First-principles data

When Ta10Ge7 [P-31m] is calculated with r²SCAN, the lattice parameter a is 7.754 angstrom and the unit-cell edge length c is 5.384 angstrom.

When ScNiAl4 [P2_1/m] is calculated with r²SCAN, the lattice parameter a is 3.956 angstrom, the b-axis lattice constant is 6.526 angstrom, the unit-cell edge length c is 7.698 angstrom, the ρ is 3.658 g/cc, the avg. NN distance rNN is 2.496 angstrom and the cell angle beta (conventional cell) is 104.9 °.